Computed values

| Crystal | System | Theory | Remark | Result |
|---|---|---|---|---|
| the aqueous cleavage of the Si-Si bond of SiH2(OH)-Si(SiH3)(GeH3)2 (a cluster model of SiGe) by HF | 3 further explicit waters, etchant at 1 mol/L, an alternative to the lowest path found, associative path | ωB97M-V/C-PCM//B3LYP-D4 | this method missed its lab check | Gibbs energy barrier at 25 °C (largest rise from the reactants or any minimum reached first) 83.6 kJ/mol |
| aqueous cleavage of the Si-H bond of Si-H on the dimer of a nine-atom cage cut from Si(100) and capped with H (a cluster model of silicon) by OH⁻ | 3 additional explicit water molecules, 1 M etchant, associative mechanism | PBE0-D3(BJ)/SMD//B3LYP-D4 | this method missed its lab check | Gibbs energy barrier at 25 °C (largest rise from the reactants or any minimum reached first) 70.4 kJ/mol; log10 of the Eyring rate per bond in s⁻¹ (25 °C, 1 mol/L of etchant) 0.5 |
| aqueous cleavage of the Si-O bond of Si(OH)2-O in the ring Si(OH)2O(SiH2O)3 (a cluster model of SiO2) by HF2⁻ | 3 additional explicit water molecules, 1 M etchant, associative mechanism | ωB97M-V/C-PCM//B3LYP-D4 | this method missed its lab check | Gibbs energy barrier at 25 °C (largest rise from the reactants or any minimum reached first) 43.7 kJ/mol; log10 of the Eyring rate per bond in s⁻¹ (25 °C, 1 mol/L of etchant) 5.1 |
| the aqueous cleavage of the Si-O bond of Si(CH3)3-OSiH3 (a cluster model of a low-k organosilicate) by HF2⁻ | 3 further explicit waters, etchant at 1 mol/L, an alternative to the lowest path found, direct path with no adduct | LC-ωPBE-D3(BJ)/SMD//B3LYP-D4 | this method missed its lab check | Gibbs energy barrier at 25 °C (largest rise from the reactants or any minimum reached first) 95.9 kJ/mol |
| wet-etch step in which aqueous OH⁻ breaks the Si-H bond of SiGe (modeled as the cluster SiH(GeH3)2-H) | 3 additional explicit water molecules, 1 M etchant, associative mechanism | ωB97M-V/C-PCM//B3LYP-D4 | this method missed its lab check | Gibbs energy barrier at 25 °C (largest rise from the reactants or any minimum reached first) 69.4 kJ/mol; log10 of the Eyring rate per bond in s⁻¹ (25 °C, 1 mol/L of etchant) 0.6 |
| aqueous cleavage of the Si-F bond of Si(OSiH3)2(OH)-F (a cluster model of fluorinated SiO2) by water | pure water, 3 explicit water molecules added, via the associative pathway | ωB97M-V/SMD//B3LYP-D4 | this method missed its lab check | Gibbs energy barrier at 25 °C (largest rise from the reactants or any minimum reached first) 64.7 kJ/mol; log10 of the Eyring rate per bond in s⁻¹ (25 °C, in pure water) 1.5 |
| Si-N bond breaking by H2O (HF-assisted, aqueous, Si3N4 cluster model Si(NH2)2F-NHSiH3) | extra explicit waters: 3, etchant: 1 M, mechanism: associative, path: alternative to the lowest found | ωB97M-V/SMD//B3LYP-D4 | this method missed its lab check; ωB97M-V's Si-N barriers are far below those from measured etch rates | Gibbs energy barrier at 25 °C (largest rise from the reactants or any minimum reached first) 32.2 kJ/mol |
| H3PO4-assisted hydrolysis of the Si–O bond in the silicon oxynitride cluster model Si(NH2)(OH)2-OSiH3 in aqueous solution | 3 additional explicit water molecules, 1 M etchant, associative mechanism | LC-ωPBE-D3(BJ)/SMD//B3LYP-D4 | this method missed its lab check; probably overstates the barrier, as another protonated group would leave first | Gibbs energy barrier at 25 °C (largest rise from the reactants or any minimum reached first, even off the path) 60.4 kJ/mol; log10 of the Eyring rate per bond in s⁻¹ (25 °C, 1 mol/L of etchant) 2.2 |
| aqueous cleavage of the Si-O bond of Si(CH3)3-OSi(OH)3 (a cluster model of a silylated oxide or low-k film) by HF with acetic acid | 3 additional explicit water molecules, 1 M preassociated etchant, associative pathway | r2SCAN-D4/SMD//B3LYP-D4 | this method missed its lab check | Gibbs energy barrier at 25 °C (largest rise from the reactants or any minimum reached first) 84.2 kJ/mol; log10 of the Eyring rate per bond in s⁻¹ (25 °C, 1 mol/L of preassociated etchant) -2.0 |
| aqueous SiF3-OSi(OH)F2 + F⁻ reaction (Si–O cleavage, SiO2 cluster model) | extra explicit waters: 3, etchant: 1 M, mechanism: associative, path: alternative to the lowest found | ωB97M-V/C-PCM//B3LYP-D4 | this method missed its lab check; rough, as a constrained structure stands in for a saddle; the vibrations don't confirm a saddle | Gibbs energy barrier at 25 °C (largest rise from the reactants or any minimum reached first) 44.4 kJ/mol |
| oxidation of the Ge–Si bond in the SiGe cluster model GeH2(SiH3)-SiH3 by H2SO5 in aqueous solution | microsolvated by 3 additional waters, 1 M etchant with its components preassociated, oxidation in a single step | LC-ωPBE-D3(BJ)/SMD//B3LYP-D4 | this method missed its lab check; ωB97M-V's barriers for Ge and SiGe are far above those from measured etch rates | Gibbs energy barrier at 25 °C (largest rise from the reactants or any minimum reached first) 147.2 kJ/mol; log10 of the Eyring rate per bond in s⁻¹ (25 °C, 1 mol/L of preassociated etchant) -13.0 |
| Si-N hydrolysis step in acidic wet etching of SiCN (modeled by the Si(NH2)3-N(CH3)2 cluster) with aqueous H3O⁺ | extra explicit waters: 3, etchant: 1 M, mechanism: associative, path: alternative to the lowest found | ωB97M-V/SMD//B3LYP-D4 | this method missed its lab check; ωB97M-V's Si-N barriers are far below those from measured etch rates | Gibbs energy barrier at 25 °C (largest rise from the reactants or any minimum reached first) 37.9 kJ/mol |